{"compound": "LiMgGe3N5", "space_group": "P2_1/c, No. 14", "system": "NSP calculation", "method": "r²SCAN", "mean atomic volume [Å^3/atom]": 11.3}
{"compound": "Sr2YAlO5", "space_group": "P2_1/c, No. 14", "method": "r²SCAN", "magnetic moment per atom [Bohr magnetons per atom]": 0.00}
{"compound": "Rb3Na2SiP3", "space_group": "Ibam", "system": "(031) surface", "method": "r²SCAN", "remark": "may be polar", "surface energy [J/m2]": 0.26}
{"compound": "ordered Mg0.5Cd0.5GeP2", "space_group": "I-4, No. 82", "system": "light: 520, lifetime: 1, gap: HSE06, bands: semilocal", "method": "a photovoltaic cell's simulation (drift-diffusion, with HSE06's gap and AMSET on r²SCAN's bands)", "power conversion efficiency under 520 nm laser illumination [%]": 57.8, "Voc (520 nm laser) [V]": 1.67, "I_sc per watt of incident laser power at 520 nm [mA/W]": 399, "fill factor under 520 nm laser illumination [%]": 87}
{"compound": "BaCa2(AsO4)2", "space_group": "R-3, No. 148", "method": "r²SCAN", "mean atomic volume [Å^3/atom]": 13.5}
{"compound": "CoGaAl", "space_group": "Cmmm, No. 65", "method": "r²SCAN", "magnetic moment per atom [Bohr magnetons per atom]": 0.00}
{"compound": "Fe15ScO24", "space_group": "R-3, No. 148", "method": "r²SCAN+U", "mean atomic volume [Å^3/atom]": 10.6}
{"compound": "Sn2Se3", "space_group": "Pnma, No. 62", "method": "r²SCAN+rVV10", "magnetic moment per atom [Bohr magnetons per atom]": 0.00}
{"compound": "SrLa2Te4", "space_group": "I-42d, No. 122", "method": "an optimally tuned hybrid (PBE-based)", "tuned short-range exact-exchange admixture [%]": 30.5, "quadratic spread of the Wannier function used to tune the functional [Å²]": 3.55}
{"compound": "FeNiSbAs", "space_group": "P2_1/m, No. 11", "method": "r²SCAN", "mean atomic volume [Å^3/atom]": 16.0}
{"compound": "MgSc2MoO6", "space_group": "R3, No. 146", "method": "r²SCAN", "E_f [eV/atom]": -3.06}
{"compound": "TcN2", "space_group": "P2_1/c, No. 14", "method": "r²SCAN", "mean atomic volume [Å^3/atom]": 8.9}
{"compound": "WNi3Cu2", "space_group": "P-3m1", "method": "r²SCAN", "mean atomic volume [Å^3/atom]": 11.7}
{"compound": "MnVBO4", "space_group": "Pnma, No. 62", "method": "r²SCAN+U", "E_f [eV/atom]": -2.46}
{"compound": "Li6MgSe4", "space_group": "P-42m, No. 111", "method": "HSE", "calculated smallest valence-to-conduction band separation at the same k-point [eV]": 3.81, "calculated E_g^SOC [eV]": 3.71}
{"compound": "MnRu2O6", "space_group": "P-31m, No. 162", "method": "HSE", "remark": "the magnetic order is undecided", "magnetic moment per atom [Bohr magnetons per atom]": 0.11}